Computed values

Crystal & Symmetry & System & Method & Result \\
\hline
Ca2RhPt3 & R-3m, rhombohedral & strained +4.5% in shear between [1-100] and [0001] & r²SCAN & average nearest-neighbour interatomic distance 2.807 Å; shortest Ca–neighbor distance in the first coordination shell 3.099 Å; longest Ca–neighbour distance in the first coordination sphere 3.306 Å \\
Mg2CdZnSe4 & P-4m2, tetragonal & +2% biaxial strain parallel to (110), zero out-of-plane strain & r²SCAN & average nearest-neighbour interatomic distance 2.580 Å; shortest Cd–neighbor distance in the first coordination shell 2.675 Å; longest Cd–neighbour distance in the first coordination sphere 2.675 Å \\
CaCo2GeP & I4mm, tetragonal & using the SrCo2GeP cell parameters & r²SCAN & average nearest-neighbour interatomic distance 2.405 Å; Ca-site bond length averaged over the 12 nearest neighbours 3.240 Å \\
GeSi2 & P3m1, trigonal & under uniaxial strain of +2.4% in the [0001] direction, other dimensions fixed & r²SCAN & average nearest-neighbour interatomic distance 2.395 Å; shortest Si–neighbor distance in the first coordination shell 2.386 Å; longest Si–neighbour distance in the first coordination sphere 2.447 Å \\